Calculated properties

Formula; System; Theory; Remark; Impurity segregation energy with respect to a substitutional lattice site in bulk Al3Sc (negative if bound) [eV]
Al atom occupying one Sc site at a Σ11 (113)/[1-10] symmetric tilt grain boundary in Cu3Au-type Al3Sc; substituting on the most open Sc site, one antisite atom per 1.11 nm²; r²SCAN; not checked against measurements; 0.02